Crystal & System & Method & Result \\
\hline
polar orthorhombic (Pca2_1) ZrO₂, La on 6.25% of cation sites, Ge on 3.12% of cation sites, compensating O vacancies on 1.56% of O sites & zero stress, one Zr₂₉La₂GeO₆₃ special quasirandom structure (SQS) & r²SCAN+rVV10 & effective coordination number of La 7.0; mean bond length at La sites 2.396 Å; effective coordination number of Zr 6.5; mean bond length at Zr sites 2.142 Å; effective coordination number of Ge 4.0; mean bond length at Ge sites 1.804 Å \\
dual cation-doped m-HfO₂ (P21/c) with La on 6.25% and Ce on 3.12% of cation sites and charge-compensating vacancies on 1.56% of O sites & zero stress, one Hf₂₉La₂CeO₆₃ special quasirandom structure (SQS) & r²SCAN+rVV10 & effective coordination number of La 6.6; mean bond length at La sites 2.377 Å; effective coordination number of Hf 6.6; mean bond length at Hf sites 2.128 Å; effective coordination number of Ce 6.3; mean bond length at Ce sites 2.265 Å \\